First-principles data

1. WTaC (P3m1), (11-20) slab, slab thickness = 6.1 Å: PBE E_vac − E_F 3.97 eV
2. Cd₃Sc (P6₃/mmc), (0001) slab, slab thickness = 7.2 Å: rev-vdW-DF2 E_vac − E_F 4.20 eV
3. rock-salt SnSe, (110) slab, slab thickness = 10.5 Å: SCAN E_vac − E_F 4.14 eV [expt.: SnSe (Pnma): work function 3.9 eV]
4. MoGeSi (Pnma), (100) surface, 6.2 Å film: PBE E_vac − E_F 4.86 eV
5. Ti₂CN (Pmmn), (100) slab, slab thickness = 7.5 Å: PBEsol E_vac − E_F 3.67 eV
6. Ni₂HfSi₂ (I4/mmm), (100) slab, slab thickness = 9.3 Å: PBE E_vac − E_F 4.64 eV
7. PdP2 (C2/c), (100) surface, 11.8 Å film: PBE E_vac − E_F 5.07 eV
8. TiS₂ (P6₃/mmc), 2D sheet, 3 layers thick: LDA E_vac − E_F 6.23 eV